Simulation summary

- H loss from cyclic CH₂CH₂CH₂CH₂CH* to cyclic CH₂CH₂CH₂CHCH* and adsorbed H on Al-terminated NiAl(100): harmonic transition-state theory on optB88-vdW//rev-vdW-DF2 (remark: the same calculation in rev-vdW-DF2 missed its lab check on barriers) log10 of the forward rate coefficient in s⁻¹ at 200 °C 4.5, log10 of the forward rate coefficient in s⁻¹ at 300 °C 6.0, log10 of the forward rate coefficient in s⁻¹ at 400 °C 7.1, log10 of the reverse rate coefficient in s⁻¹ per surface site at 300 °C, for unit coverages of the reacting species 0.7
- the reaction CH3NCH* → CH3N* + CH* on Al/Cu-terminated θ-CuAl2(101): harmonic transition-state theory on rev-vdW-DF2 (remark: this method missed its lab check on barriers; a lower path, on which other bonds change too, may exist) log10 of the forward rate coefficient in s⁻¹ at 200 °C -3.8, log10 of the forward rate coefficient in s⁻¹ at 300 °C -0.9, log10 of the forward rate coefficient in s⁻¹ at 400 °C 1.2
- elementary step CCH₂CHCC* + O* → CCHCHCC* + OH* on Ir(100): harmonic transition-state theory on rev-vdW-DF2 (remark: this method missed its lab check on barriers) log10(kf/s⁻¹) at 200 °C, per site at unit coverages 0.6, log10(kf/s⁻¹) at 300 °C, per site at unit coverages 2.8, log10(kf/s⁻¹) at 400 °C, per site at unit coverages 4.4, log10 of the reverse rate coefficient in s⁻¹ per surface site at 300 °C, for unit coverages of the reacting species 1.1
- Co/Si-terminated CoSi₂(110): SiCl₃OC(CH₃)(CHC(CH₃)(O))* -> SiCl₂OC(CH₃)(CHC(CH₃)(O))* + Cl*: harmonic transition-state theory on rev-vdW-DF2 (remark: this method missed its lab check on barriers; a lower, chelated state may have been missed; DFT didn't follow the whole path) log10 of the forward rate coefficient in s⁻¹ at 200 °C 7.1, log10 of the forward rate coefficient in s⁻¹ at 300 °C 8.0, log10 of the forward rate coefficient in s⁻¹ at 400 °C 8.6
- Al(C₂H₅)Cl(ads) → AlCl(ads) + C₂H₅(ads) on Al-terminated ZrAl3-type ZrAl₃(110): harmonic transition-state theory on r²SCAN+rVV10//rev-vdW-DF2 (remark: the same calculation in rev-vdW-DF2 missed its lab check on barriers) log10 of the forward rate coefficient in s⁻¹ at 200 °C 8.5, log10 of the forward rate coefficient in s⁻¹ at 300 °C 9.1, log10 of the forward rate coefficient in s⁻¹ at 400 °C 9.6, log10 of the reverse rate coefficient in s⁻¹ per surface site at 300 °C, for unit coverages of the reacting species 11.8
- N₂O* dissociation to N₂* + O* on CH₂CHCH₂/Mo(110) with 2.7 CH₂CHCH₂ species/nm², slab cell with a surface area of 1.12 nm²: harmonic transition-state theory on RPBE//rev-vdW-DF2 (remark: an adsorbed state may be short-lived; it may split as it lands) log10 of the forward rate coefficient in s⁻¹ at 200 °C 12.8, log10 of the forward rate coefficient in s⁻¹ at 300 °C 12.8, log10 of the forward rate coefficient in s⁻¹ at 400 °C 12.8
- the reaction Al(Me-amd)(C2H5)* → Al(C2H5)* + Me-amd* on Al/Ru-terminated RuAl(110), Me-amd: N,N'-dimethylacetamidinate: harmonic transition-state theory on r²SCAN+rVV10//rev-vdW-DF2 (remark: the same calculation in rev-vdW-DF2 missed its lab check on barriers; the slab's lower magnetic state isn't used) log10 of the forward rate coefficient in s⁻¹ at 200 °C 7.7, log10 of the forward rate coefficient in s⁻¹ at 300 °C 8.3, log10 of the forward rate coefficient in s⁻¹ at 400 °C 8.7, log10 of the reverse rate coefficient in s⁻¹ per surface site at 300 °C, for unit coverages of the reacting species 8.7
- reaction Rh(C2H4)2(Cp)* + O* → Rh(C2H4)2* + cyclo[CH(O)CHCHCHCH]* on Rh(100): harmonic transition-state theory on rev-vdW-DF2 (remark: this method missed its lab check on barriers; an adsorbate's ring lies on the surface, and has nearly left its metal; the saddle is only one stage's, and another may be higher; DFT didn't follow the whole path) log10(kf/s⁻¹) at 200 °C, per site at unit coverages -1.6, log10(kf/s⁻¹) at 300 °C, per site at unit coverages 0.7, log10(kf/s⁻¹) at 400 °C, per site at unit coverages 2.3
- reaction Ru(C6H6)(chd)* → Ru(chd)* + C6H6* on Ru(10-15) precovered with 1.2 chd per nm², 1.69 nm² cell, chd: 1,3-cyclohexadiene: harmonic transition-state theory on r²SCAN+rVV10//rev-vdW-DF2 (remark: the same calculation in rev-vdW-DF2 missed its lab check on clean surfaces' barriers; an adsorbate's ring lies on the surface, and has nearly left its metal; DFT didn't follow the whole path; may be too fast, as any rise to the separated fragments isn't counted) log10 of the forward rate coefficient in s⁻¹ at 200 °C 10.1, log10 of the forward rate coefficient in s⁻¹ at 300 °C 10.6, log10 of the forward rate coefficient in s⁻¹ at 400 °C 10.9
- the reaction H2O* → OH* + H* on Al/Cu-terminated η2-CuAl(001) (axes b < c < a): harmonic transition-state theory on RPBE//rev-vdW-DF2 log10 of the forward rate coefficient in s⁻¹ at 200 °C 8.8, log10 of the forward rate coefficient in s⁻¹ at 300 °C 9.5, log10 of the forward rate coefficient in s⁻¹ at 400 °C 9.9, log10 of the reverse rate coefficient in s⁻¹ per surface site at 300 °C, for unit coverages of the reacting species 2.1, reactive sticking coefficient at 300 °C (log10) -2.9
- reaction Ni(EtCp)* + H* → Ni* + EtCpH* on Ni/Si-terminated NiSi(010) (axes b < a < c), EtCpH: 1-ethylcyclopentadiene: harmonic transition-state theory on rev-vdW-DF2 (remark: this method missed its lab check on barriers; the surface itself rearranges; only an estimate, as no saddle converged) log10(kf/s⁻¹) at 200 °C, per site at unit coverages -9.1, log10(kf/s⁻¹) at 300 °C, per site at unit coverages -5.1, log10(kf/s⁻¹) at 400 °C, per site at unit coverages -2.2, log10 of the reverse rate coefficient in s⁻¹ per surface site at 300 °C, for unit coverages of the reacting species -6.4
- step CoH(PF₃)₄* → Co(PF₃)₄* + H* on H-precovered CoSi(100) (Co/Si termination, 10.2 H nm⁻²), slab cell with a surface area of 1.56 nm²: harmonic transition-state theory on optB88-vdW//rev-vdW-DF2 (remark: the same calculation in rev-vdW-DF2 missed its lab check on clean surfaces' barriers; the barrier may be too high, as the path starts above the reactants' lowest state; no saddle, and the path may rise further; may be too fast, as any rise to the separated fragments isn't counted) log10 of the forward rate coefficient in s⁻¹ at 200 °C 7.2, log10 of the forward rate coefficient in s⁻¹ at 300 °C 8.0, log10 of the forward rate coefficient in s⁻¹ at 400 °C 8.7, log10 of the probability of reaction per impinging gas molecule at 300 °C, provided the layer does not block it -3.0
- the reaction AlH3* → AlH2* + H* on Pt(111): harmonic transition-state theory on r²SCAN+rVV10//rev-vdW-DF2 (remark: the same calculation in rev-vdW-DF2 missed its lab check on barriers) log10 of the forward rate coefficient in s⁻¹ at 200 °C 13.0, log10 of the forward rate coefficient in s⁻¹ at 300 °C 13.1, log10 of the forward rate coefficient in s⁻¹ at 400 °C 13.1, reactive sticking coefficient at 300 °C (log10) 0.0
- the reaction Ti(cyclo[CCHCHCHCH])* → Ti* + cyclo[CCHCHCHCH]* on Si/Ti-terminated Ti5Si3(0001): harmonic transition-state theory on RPBE//rev-vdW-DF2 (remark: the program warned about an electronic state; the saddle has no imaginary mode on a rigid slab) log10 of the forward rate coefficient in s⁻¹ at 200 °C 2.5, log10 of the forward rate coefficient in s⁻¹ at 300 °C 4.3, log10 of the forward rate coefficient in s⁻¹ at 400 °C 5.5, log10 of the reverse rate coefficient in s⁻¹ per surface site at 300 °C, for unit coverages of the reacting species 9.0
- the reaction SiCl2I* → SiCl2* + I* on Si-terminated HfSi(210) (axes b < c < a): harmonic transition-state theory on rev-vdW-DF2 (remark: this method missed its lab check on barriers) log10 of the forward rate coefficient in s⁻¹ at 200 °C 11.6, log10 of the forward rate coefficient in s⁻¹ at 300 °C 11.8, log10 of the forward rate coefficient in s⁻¹ at 400 °C 11.9, log10 of the reverse rate coefficient in s⁻¹ per surface site at 300 °C, for unit coverages of the reacting species 9.8
- Al–Cl bond cleavage in Al(CH₃CH(CH₂)CH₃)3Cl* to give Al(CH₃CH(CH₂)CH₃)3* and Cl* on the Al-terminated (101̄1) surface of Ni₂Al₃: harmonic transition-state theory on RPBE//rev-vdW-DF2 (remark: no saddle was found on the path) log10 of the forward rate coefficient in s⁻¹ at 200 °C 12.6, log10 of the forward rate coefficient in s⁻¹ at 300 °C 12.8, log10 of the forward rate coefficient in s⁻¹ at 400 °C 12.9, log10 of the reverse rate coefficient in s⁻¹ per surface site at 300 °C, for unit coverages of the reacting species 13.1
- surface reaction Hf(N(CH₃)₂)(NH₂)(ads) → Hf(NH₂)(ads) + N(CH₃)₂(ads) on HfN(100), Hf/N-terminated: harmonic transition-state theory on r²SCAN+rVV10//rev-vdW-DF2 (remark: the same calculation in rev-vdW-DF2 missed its lab check on barriers) log10 of the forward rate coefficient in s⁻¹ at 200 °C -6.2, log10 of the forward rate coefficient in s⁻¹ at 300 °C -2.8, log10 of the forward rate coefficient in s⁻¹ at 400 °C -0.4, log10 of the reverse rate coefficient in s⁻¹ per surface site at 300 °C, for unit coverages of the reacting species 6.2
- the reaction Si2Cl6* → SiCl2SiCl3* + Cl* on Si-terminated C54-TiSi2(111) precovered with 8.8 Br per nm², 1.36 nm² cell: harmonic transition-state theory on rev-vdW-DF2 (remark: this method missed its lab check on clean surfaces' barriers; the surface itself rearranges; the layer rearranges into a lower form than its reference; the layer has a lower arrangement that the search missed; the barrier may be too high, as the path starts above the reactants' lowest state; counts from the reactant's rearranged layer; the top may be too high, as its layer is in a higher form than the reactant's; the search may have missed a lower arrangement of the layer; may include a further rebuilding of the surface; the layer is metastable; the barrier may be too low, as DFT didn't follow the whole path; may be too fast, as any rise to the separated fragments isn't counted) log10 of the forward rate coefficient in s⁻¹ at 200 °C -18.8, log10 of the forward rate coefficient in s⁻¹ at 300 °C -13.2, log10 of the forward rate coefficient in s⁻¹ at 400 °C -9.3
- the reaction SiH2Cl2* → SiHCl2* + H* on Si-terminated tetragonal WSi2(112) precovered with 8.0 Cl per nm², 1.24 nm² cell: harmonic transition-state theory on rev-vdW-DF2 (remark: this method missed its lab check on clean surfaces' barriers; the surface itself rearranges; the layer rearranges into a lower form than its reference; the layer has a lower arrangement that the search missed; counts from the reactant's rearranged layer; the top may be too high, as its layer is in a higher form than the reactant's; may include a further rebuilding of the surface) log10 of the forward rate coefficient in s⁻¹ at 200 °C -10.7, log10 of the forward rate coefficient in s⁻¹ at 300 °C -6.8, log10 of the forward rate coefficient in s⁻¹ at 400 °C -4.0
- MoF₅* dissociation into MoF₄* and F* on Si-terminated Mo₃Si(110) with 7.4 preadsorbed Cl atoms per nm², slab cell with a surface area of 1.35 nm²: harmonic transition-state theory on optB88-vdW//rev-vdW-DF2 (remark: the same calculation in rev-vdW-DF2 missed its lab check on clean surfaces' barriers; the layer rearranges into a higher form than its reference, and a lower one may exist; it may split as it lands; the saddle has no imaginary mode on a rigid slab; may be too fast, as any rise to the separated fragments isn't counted) log10 of the forward rate coefficient in s⁻¹ at 200 °C 7.4, log10 of the forward rate coefficient in s⁻¹ at 300 °C 8.4, log10 of the forward rate coefficient in s⁻¹ at 400 °C 9.2
- the reaction MoCl5* + SiH3* → MoCl4* + SiH3Cl* on Si-terminated Mo5Si3(110): harmonic transition-state theory on optB88-vdW//rev-vdW-DF2 (remark: the same calculation in rev-vdW-DF2 missed its lab check on barriers; a much lower path may exist; only an estimate, as no saddle converged; further bonds break past the saddle) log10(kf/s⁻¹) at 200 °C, per site at unit coverages -11.5, log10(kf/s⁻¹) at 300 °C, per site at unit coverages -7.0, log10(kf/s⁻¹) at 400 °C, per site at unit coverages -3.8
- the reaction Nb(Cp)* → Nb(cyclo[CCHCHCHCH])* + H* on Si-terminated NbSi2(10-12) precovered with 15.6 Si per nm², 1.53 nm² cell: harmonic transition-state theory on optB88-vdW//rev-vdW-DF2 (remark: the same calculation in rev-vdW-DF2 missed its lab check on clean surfaces' barriers; the surface itself rearranges; the layer rearranges into a lower form than its reference; an adsorbed state may be short-lived; the layer has a lower arrangement that the search missed; the saddle has no imaginary mode on a rigid slab; counts from the reactant's rearranged layer; the layer is metastable; the barrier may be too low, as DFT didn't follow the whole path; the saddle is mainly another motion than the bond's breaking; may be too fast, as any rise to the separated fragments isn't counted) log10 of the forward rate coefficient in s⁻¹ at 200 °C -3.8, log10 of the forward rate coefficient in s⁻¹ at 300 °C -1.0, log10 of the forward rate coefficient in s⁻¹ at 400 °C 0.9